DFT results

Compound; Symmetry; Case; Theory; Cubic force at classical thermal amplitudes (% of harmonic); Four-phonon percentage of the total scattering rate of heat-carrying phonons; 100 × κC/(κP + κC)
monoclinic Cs2 S3 Sn1; C2/m; at 300 K; r2SCAN+rVV10; 22; 28; 25